{"formula": "WO3 in the amorphous state", "case": "reaction W-O + HCl → W-Cl + H-O of one molecule with one W-O bond, at one 1.69 Å bond picked as typical, with the attacked W bonded to 5 O, and the leaving O to 1 W, with the molecule beside it, before it reacts", "xc": "r2SCAN+rVV10", "remark": "a learned potential made the glass; its cells are open ones, with large voids", "partial charge of the attacked tungsten from Bader analysis [e]": 2.98, "net atomic charge of the leaving O from Bader analysis [e]": -0.78, "QTAIM charge of the molecule's Cl atom [e]": -0.35, "Bader charge on the transferred H atom [e]": 0.38}